First-principles data

The fluorine–fluorine complex (F_C–F_i) in 4H-carborundum (4H polytype, charge +1, spin 1/2, on the quasi-cubic site of C, about C1 symmetry, nucleus: Si with 1 F at 1.80 Å and 3 C at 1.83 to 1.85 Å, 3.63 Å from the atom with the most spin) was studied in hybrid DFT (HSE06) (remark: probably depends on the cell's size), where its Voronoi spin population of the atom equals 0.125 electrons, its N_s↑ − N_s↓ in the atom's PAW sphere equals 0.005 electrons, its PAW-sphere p spin population of the atom equals 0.054 electrons and its atomic d spin population ρ_d (PAW sphere) equals 0.003 electrons.
Within r²SCAN on HSE06 geometries, the silicon self-interstitial (Si_i) in elemental silicon (charge -1, spin 1/2, about C2v symmetry, nucleus: Si with 5 Si at 2.35 to 2.46 Å, 2.46 Å from the atom with the most spin, mean of 2 alike) (remark: probably depends on the cell's size; sensitive to the k-mesh) is found to have a Voronoi spin population of the atom of 0.016 electrons.
Within DD-PBE0 on HSE06 geometries, W on Hf's site in monoclinic HfO2 (space group P21/c) (charge -1, spin 3/2, about C1 symmetry, nucleus: W with 7 O at 2.03 to 2.72 Å, part of the defect and with the most spin) is found to have a Voronoi spin population of the atom of 2.244 electrons.
The silicon–vacancy complex (Si_N–V_N) in β-trisilicon tetranitride (space group P63/m) (charge -3, spin 1/2, on the N site with 3 Si at a mean 1.74 Å and the N site with 3 Si at a mean 1.74 Å, about C1 symmetry, nucleus: Si with 3 N at 1.75 to 1.80 Å and 1 Si at 2.18 Å, 5.21 Å from the atom with the most spin) was studied in hybrid DFT (HSE06), where its Voronoi spin population of the atom equals 0.014 electrons, its N_s↑ − N_s↓ in the atom's PAW sphere equals 0.005 electrons, its PAW-sphere p spin population of the atom equals 0.004 electrons and its atomic d spin population ρ_d (PAW sphere) equals 0.002 electrons.
A nitrogen interstitial (N_i) in α-quartz silicon(IV) oxide (charge 0, spin 1/2, about C1 symmetry, nucleus: Si with 4 O at 1.61 Å, 3.73 Å from the atom with the most spin) was studied in hybrid DFT (HSE06), where its Voronoi spin population of the atom equals 0.000 electrons.